{"formula": "Nb₂FeB₂", "sg": "P4/mbm", "case": "neutral point defect Fe_Nb, 30-atom simulation cell", "xc": "r2SCAN+rVV10", "density of states within about 0.4 eV of the Fermi level [states/eV per atom]": 0.386, "spin polarisation near the Fermi level [%]": 10.17, "net spin moment of the cell [μB]": 14.99, "largest spin moment on one atom [μB]": 2.796}
{"formula": "HfTi₂NbN₄", "sg": "P4mm", "case": "point defect B_N (next to 1 Hf, 4 Nb and 1 Ti), 1-in-16 replacement", "xc": "r²SCAN", "density of states within about 0.4 eV of the Fermi level [states/eV per atom]": 0.393}
{"formula": "NbIn", "sg": "I4/mmm", "case": "point defect Tl_In, 1-in-12 replacement", "xc": "GGA-PBEsol", "density of states within about 0.4 eV of the Fermi level [states/eV per atom]": 0.629}
{"formula": "Y2PdGa", "sg": "P21/m", "case": "Au substituting for Pd, 1 in 8", "xc": "r²SCAN", "density of states within about 0.4 eV of the Fermi level [states/eV per atom]": 0.621}
{"formula": "Mo2IrRh", "sg": "Pmm2", "case": "neutral Rh-on-Mo antisite (site 1 of 2), 32-atom cell", "xc": "r²SCAN", "density of states within about 0.4 eV of the Fermi level [states/eV per atom]": 0.689}
{"formula": "Ca₂Pt₃InAl₄", "sg": "P4̄m2", "case": "point defect Y_Ca, 25% Y doping", "xc": "r2SCAN+SOC", "density of states within about 0.4 eV of the Fermi level [states/eV per atom]": 0.462}
{"formula": "ScZr₄N₄", "sg": "I4/m", "case": "point defect Y_Sc, 1-in-4 replacement", "xc": "HSE03", "density of states within about 0.4 eV of the Fermi level [states/eV per atom]": 0.307}
{"formula": "Au2Ag8InSn", "sg": "P-1", "xc": "vdW-DF2", "density of states within about 0.4 eV of the Fermi level [states/eV per atom]": 0.285}
{"formula": "SrAu₈Ag₃", "sg": "Cm", "xc": "HSE", "density of states within about 0.4 eV of the Fermi level [states/eV per atom]": 0.205}
{"formula": "La4NiGa3", "sg": "Pmm2", "xc": "HSE", "density of states within about 0.4 eV of the Fermi level [states/eV per atom]": 0.737}
{"formula": "In₃Te₄", "sg": "R3̄m", "case": "point defect Ga_In (site 1 of 2), 1-in-12 replacement", "xc": "rVV10", "density of states within about 0.4 eV of the Fermi level [states/eV per atom]": 0.341}
{"formula": "Pd₃Bi₂S₂", "sg": "C2/m", "case": "point defect Mn_Pd (site 2 of 3), 1-in-12 replacement", "xc": "HSE", "density of states within about 0.4 eV of the Fermi level [states/eV per atom]": 0.260, "spin polarisation near the Fermi level [%]": -5.56, "net spin moment of the cell [μB]": 3.718, "largest spin moment on one atom [μB]": 3.921}
{"formula": "A-site-ordered perovskite SrFe₄Cu₃O₁₂", "case": "point defect Ag_Cu, 1-in-6 replacement", "xc": "r²SCAN", "remark": "doubtful", "density of states within about 0.4 eV of the Fermi level [states/eV per atom]": 0.249, "spin polarisation near the Fermi level [%]": 10.13, "net spin moment of the cell [μB]": 27.07, "largest spin moment on one atom [μB]": 3.314}
{"formula": "Hf₂TaS₄Te₂", "sg": "P3m1", "xc": "HSE06+D3(BJ)", "density of states within about 0.4 eV of the Fermi level [states/eV per atom]": 0.303}
{"formula": "cubic Laves phase TiCr₂", "case": "point defect Mo_Ti, 1-in-8 replacement", "xc": "rev-vdW-DF2", "density of states within about 0.4 eV of the Fermi level [states/eV per atom]": 0.728}
{"formula": "ordered Sn₀.₃₁₂₅Ge₀.₆₈₇₅", "sg": "P1", "case": "neutral point defect V_Ge (site 11 of 11), 48-atom simulation cell", "xc": "BEEF-vdW", "remark": "doubtful", "density of states within about 0.4 eV of the Fermi level [states/eV per atom]": 0.182}
{"formula": "CaMoO₃", "sg": "Pnma", "xc": "HISS", "density of states within about 0.4 eV of the Fermi level [states/eV per atom]": 0.203}
{"formula": "Zn4Al3", "sg": "P63/m", "xc": "r²SCAN", "density of states within about 0.4 eV of the Fermi level [states/eV per atom]": 0.342}
{"formula": "ZrTiMoCu", "sg": "F4̄3m", "xc": "M06-SX", "density of states within about 0.4 eV of the Fermi level [states/eV per atom]": 0.532}
{"formula": "CoTe", "sg": "P4/nmm", "case": "point defect Cl_Te, 1-in-16 replacement", "xc": "MS1", "density of states within about 0.4 eV of the Fermi level [states/eV per atom]": 0.756}
{"formula": "TiPtAuCu", "sg": "I4̄m2", "xc": "vdW-DF", "density of states within about 0.4 eV of the Fermi level [states/eV per atom]": 0.817}
{"formula": "Au₅Ag₂", "sg": "P1̄", "case": "neutral point defect V_Ag, 28-atom simulation cell", "xc": "HSE", "density of states within about 0.4 eV of the Fermi level [states/eV per atom]": 0.231}
{"formula": "Sr₃MnN₃", "sg": "P6₃/m", "xc": "vdW-DF", "density of states within about 0.4 eV of the Fermi level [states/eV per atom]": 0.446, "spin polarisation near the Fermi level [%]": 60.31, "largest spin moment on one atom [μB]": 0.990}
{"formula": "ZrCrB", "sg": "P4/nmm", "case": "neutral point defect V_Cr, 24-atom simulation cell", "xc": "LAK", "density of states within about 0.4 eV of the Fermi level [states/eV per atom]": 0.741}